Calculated properties

Formula; Space group; System; Method; Atomic volume [Å3/atom]
Fe-Pt-Pd-Ni compound Fe5PtPdNi; No. 38; +1% biaxial strain in the (001) plane; EAM (force field); 12